Calculations on the reaction TaF(NH2)(g) + e⁻ → TaF⁻(g) + NH2(g) with CCSD(T)//ωB97X-D3(BJ) (remark: not checked against measurements; a ground state's spin is unsure) yield a thermochemical threshold at 0 K of 3.85 eV.